Calculated properties

With PBEsol, we obtain for monoclinic Cd4HgS2TeSe2 (Cm) a Cd4HgS2Se3–Cd4HgS2Te3 mixing energy (Cm endmembers as reference) of 7.581 meV per atom.